Computed values

Ca3Mn(SO4)2(OH)6·3H2O in P63/mmc was studied in r²SCAN+U, where its electrons per atom (filled shells, O 2p) equals 5.0 and its band centre from the valence band top (filled shells, O 2p) equals -2.75 eV. CoSm2Ge2 in C2/m was studied in r2SCAN meta-GGA, where its electrons per atom (filled shells, Ge 4p) equals 3.0 and its band centre from the Fermi level (filled shells, Ge 4p) equals -2.58 eV. Within r2SCAN meta-GGA, Y8P3NTe4 in R-3m is found to have an electrons per atom (filled shells, Y 4d) of 1.9, a band centre from the Fermi level (filled shells, Y 4d) of -3.11 eV, an electrons per atom (filled shells, P 3p) of 3.9, a band centre from the Fermi level (filled shells, P 3p) of -3.34 eV, an electrons per atom (filled shells, N 2p) of 4.2 and a band centre from the Fermi level (filled shells, N 2p) of -3.55 eV. RhRuLa2B2N2 in P-4m2 was studied in r2SCAN meta-GGA, where its electrons per atom (filled shells, Rh 4d) equals 8.2, its band centre from the Fermi level (filled shells, Rh 4d) equals -2.84 eV, its electrons per atom (filled shells, B 2p) equals 2.0, its band centre from the Fermi level (filled shells, B 2p) equals -4.28 eV, its electrons per atom (filled shells, N 2p) equals 3.9 and its band centre from the Fermi level (filled shells, N 2p) equals -3.75 eV. AgTiHf2C in P4/mmm was studied in r2SCAN meta-GGA, where its electrons per atom (filled shells, C 2p) equals 3.4 and its band centre from the Fermi level (filled shells, C 2p) equals -3.65 eV. NbK3O3S in P21/m was studied in r2SCAN meta-GGA, where its electrons per atom (filled shells, K 3p) equals 6.0, its band centre from the valence band top (filled shells, K 3p) equals -12.30 eV, its electrons per atom (filled shells, Nb 4d) equals 3.0, its band centre from the valence band top (filled shells, Nb 4d) equals -2.79 eV, its electrons per atom (filled shells, O 2p) equals 4.9 and its band centre from the valence band top (filled shells, O 2p) equals -1.90 eV. Within r2SCAN meta-GGA, Al7Pd2La3 in R-3m is found to have an electrons per atom (filled shells, Al 3p) of 2.1 and a band centre from the Fermi level (filled shells, Al 3p) of -2.84 eV. Within r2SCAN meta-GGA, UMn2Ge2 in I4/mmm is found to have an electrons per atom (filled shells, Ge 4s) of 1.3, a band centre from the Fermi level (filled shells, Ge 4s) of -9.18 eV, an electrons per atom (filled shells, Ge 4p) of 3.1 and a band centre from the Fermi level (filled shells, Ge 4p) of -3.17 eV. YNi4Ga6 in P-6m2 was studied in r2SCAN meta-GGA, where its electrons per atom (filled shells, Y 4d) equals 2.1, its band centre from the Fermi level (filled shells, Y 4d) equals -2.75 eV, its electrons per atom (filled shells, Ni 3d) equals 8.9, its band centre from the Fermi level (filled shells, Ni 3d) equals -2.09 eV, its electrons per atom (filled shells, Ga 4s) equals 1.1 and its band centre from the Fermi level (filled shells, Ga 4s) equals -6.84 eV. Within r²SCAN+rVV10, C13H9BrN2O2 in P21 is found to have an electrons per atom (filled shells, N 2p) of 3.2, a band centre from the valence band top (filled shells, N 2p) of -4.09 eV, an electrons per atom (filled shells, Br 4p) of 5.0 and a band centre from the valence band top (filled shells, Br 4p) of -2.59 eV. Within r2SCAN meta-GGA, La2Pd3Al in P63/mmc is found to have an electrons per atom (filled shells, La 5d) of 2.2, a band centre from the Fermi level (filled shells, La 5d) of -2.40 eV, an electrons per atom (filled shells, La 4f) of 0.2, a band centre from the Fermi level (filled shells, La 4f) of -1.92 eV, an electrons per atom (filled shells, Pd 4d) of 9.2 and a band centre from the Fermi level (filled shells, Pd 4d) of -3.40 eV. cadmium silicon diphosphide in I-42d was studied in r2SCAN meta-GGA, where its electrons per atom (filled shells, Cd 4d) equals 10, its band centre from the valence band top (filled shells, Cd 4d) equals -8.27 eV, its electrons per atom (filled shells, Si 3p) equals 2.4, its electrons per atom (filled shells, P 3p) equals 4.1 and its band centre from the valence band top (filled shells, P 3p) equals -2.78 eV. V3Nb3Sb2 in Pmm2 was studied in r2SCAN meta-GGA, where its electrons per atom (filled shells, Sb 5p) equals 3.5 and its band centre from the Fermi level (filled shells, Sb 5p) equals -4.31 eV. Within r²SCAN+rVV10, C12H16BN6NaS3 in P-1 is found to have an electrons per atom (filled shells, H 1s) of 0.7, a band centre from the valence band top (filled shells, H 1s) of -6.65 eV, an electrons per atom (filled shells, S 3p) of 4.5 and a band centre from the valence band top (filled shells, S 3p) of -1.84 eV. Within r2SCAN meta-GGA, Ga9Co4Ti11 in Cmmm is found to have an electrons per atom (filled shells, Ga 4p) of 2.5 and a band centre from the Fermi level (filled shells, Ga 4p) of -3.25 eV. C4H10N10O8P2Zn3 in C2/c was studied in r²SCAN+rVV10, where its electrons per atom (filled shells, O 2p) equals 5.1, its band centre from the valence band top (filled shells, O 2p) equals -3.46 eV, its electrons per atom (filled shells, N 2p) equals 3.9, its band centre from the valence band top (filled shells, N 2p) equals -5.75 eV, its electrons per atom (filled shells, H 1s) equals 0.5 and its band centre from the valence band top (filled shells, H 1s) equals -8.29 eV. Within r²SCAN+rVV10, PaCs3Se4 in Cmmm is found to have an electrons per atom (filled shells, Cs 5p) of 6.0, a band centre from the valence band top (filled shells, Cs 5p) of -8.29 eV, an electrons per atom (filled shells, Pa 6d) of 2.7, an electrons per atom (filled shells, Pa 5f) of 1.7, a band centre from the valence band top (filled shells, Pa 5f) of -0.97 eV and an electrons per atom (filled shells, Se 4p) of 4.7. Within r2SCAN meta-GGA, MnW4Nb5 in P4/mmm is found to have an electrons per atom (filled shells, Nb 4d) of 4.3, a band centre from the Fermi level (filled shells, Nb 4d) of -2.19 eV, an electrons per atom (filled shells, W 5d) of 4.9, a band centre from the Fermi level (filled shells, W 5d) of -2.06 eV, an electrons per atom (filled shells, Mn 3d) of 5.7 and a band centre from the Fermi level (filled shells, Mn 3d) of -2.06 eV. Within r2SCAN meta-GGA, ordered LaPd2Ga0.5Al1.5 in P-4m2 is found to have an electrons per atom (filled shells, La 5d) of 2.0, a band centre from the Fermi level (filled shells, La 5d) of -2.37 eV, an electrons per atom (filled shells, La 4f) of 0.2, a band centre from the Fermi level (filled shells, La 4f) of -1.93 eV, an electrons per atom (filled shells, Pd 4d) of 9.3 and a band centre from the Fermi level (filled shells, Pd 4d) of -3.60 eV. PaRuAsH in P4/nmm was studied in r2SCAN meta-GGA, where its electrons per atom (filled shells, As 4s) equals 1.4, its band centre from the Fermi level (filled shells, As 4s) equals -12.23 eV, its electrons per atom (filled shells, As 4p) equals 3.2, its band centre from the Fermi level (filled shells, As 4p) equals -4.52 eV, its electrons per atom (filled shells, H 1s) equals 1.0 and its band centre from the Fermi level (filled shells, H 1s) equals -5.19 eV. Within r2SCAN meta-GGA, Ga12Mg in Im-3 is found to have an electrons per atom (filled shells, Ga 4s) of 1.2, a band centre from the Fermi level (filled shells, Ga 4s) of -5.50 eV, an electrons per atom (filled shells, Ga 4p) of 1.9 and a band centre from the Fermi level (filled shells, Ga 4p) of -4.13 eV. Bi2Au3K3 in R-3m was studied in r²SCAN+rVV10, where its electrons per atom (filled shells, Bi 6p) equals 4.1 and its band centre from the valence band top (filled shells, Bi 6p) equals -1.71 eV. Within r2SCAN meta-GGA, Ni6Gd3Si2 in Im-3m is found to have an electrons per atom (filled shells, Gd 5d) of 2.4, a band centre from the Fermi level (filled shells, Gd 5d) of -2.58 eV, an electrons per atom (filled shells, Gd 4f) of 7.1, a band centre from the Fermi level (filled shells, Gd 4f) of -4.79 eV, an electrons per atom (filled shells, Ni 3d) of 8.9 and a band centre from the Fermi level (filled shells, Ni 3d) of -2.10 eV. SnFeCl4 in P21/c was studied in r²SCAN+U+rVV10, where its electrons per atom (filled shells, Fe 3d) equals 6.2, its band centre from the valence band top (filled shells, Fe 3d) equals -3.68 eV, its electrons per atom (filled shells, Sn 5s) equals 1.9, its band centre from the valence band top (filled shells, Sn 5s) equals -4.77 eV, its electrons per atom (filled shells, Sn 5p) equals 1.3 and its electrons per atom (filled shells, Cl 3p) equals 5.5. Within r2SCAN meta-GGA, dysprosium diselenide in P4/nmm is found to have an electrons per atom (filled shells, Dy 5d) of 1.9, an electrons per atom (filled shells, Se 4p) of 4.5 and a band centre from the Fermi level (filled shells, Se 4p) of -3.51 eV. Within r2SCAN meta-GGA, PtNa2Se2 in Cmc21 is found to have an electrons per atom (filled shells, Pt 5d) of 8.8, a band centre from the valence band top (filled shells, Pt 5d) of -2.67 eV, an electrons per atom (filled shells, Se 4p) of 4.8 and a band centre from the valence band top (filled shells, Se 4p) of -2.85 eV. PtPd4Mg5 in P4/mmm was studied in r2SCAN meta-GGA, where its electrons per atom (filled shells, Pd 4d) equals 9.7, its band centre from the Fermi level (filled shells, Pd 4d) equals -3.27 eV, its electrons per atom (filled shells, Pt 5d) equals 9.4 and its band centre from the Fermi level (filled shells, Pt 5d) equals -3.39 eV. Within r2SCAN meta-GGA, Ga4AuCu3Sr2 in P-4m2 is found to have an electrons per atom (filled shells, Cu 3d) of 9.7, a band centre from the Fermi level (filled shells, Cu 3d) of -3.14 eV, an electrons per atom (filled shells, Au 5d) of 9.6, a band centre from the Fermi level (filled shells, Au 5d) of -5.14 eV, an electrons per atom (filled shells, Ga 4s) of 1.4 and a band centre from the Fermi level (filled shells, Ga 4s) of -6.17 eV. Within r2SCAN meta-GGA, AgPdBaGe2 in I-4m2 is found to have an electrons per atom (filled shells, Ba 5p) of 6.0, a band centre from the Fermi level (filled shells, Ba 5p) of -13.20 eV, an electrons per atom (filled shells, Pd 4d) of 9.4, a band centre from the Fermi level (filled shells, Pd 4d) of -2.85 eV, an electrons per atom (filled shells, Ag 4d) of 9.8 and a band centre from the Fermi level (filled shells, Ag 4d) of -5.13 eV. Within r²SCAN+rVV10, Ag2SO4F in C2 is found to have an electrons per atom (filled shells, Ag 4d) of 9.7, a band centre from the Fermi level (filled shells, Ag 4d) of -2.29 eV, an electrons per atom (filled shells, S 3p) of 1.2, a band centre from the Fermi level (filled shells, S 3p) of -7.41 eV, an electrons per atom (filled shells, O 2p) of 4.9 and a band centre from the Fermi level (filled shells, O 2p) of -4.32 eV. Within r2SCAN meta-GGA, CuPd4Sb2 in P4/mmm is found to have an electrons per atom (filled shells, Pd 4d) of 9.4, a band centre from the Fermi level (filled shells, Pd 4d) of -3.33 eV, an electrons per atom (filled shells, Cu 3d) of 9.8, a band centre from the Fermi level (filled shells, Cu 3d) of -2.70 eV, an electrons per atom (filled shells, Sb 5s) of 1.6 and a band centre from the Fermi level (filled shells, Sb 5s) of -10.45 eV. Within r²SCAN+rVV10, PbLaAgTe3 in P21/m is found to have an electrons per atom (filled shells, Ag 4d) of 9.9, a band centre from the valence band top (filled shells, Ag 4d) of -4.15 eV, an electrons per atom (filled shells, Pb 6s) of 1.9, a band centre from the valence band top (filled shells, Pb 6s) of -7.41 eV, an electrons per atom (filled shells, Pb 6p) of 1.8 and an electrons per atom (filled shells, La 5d) of 1.9.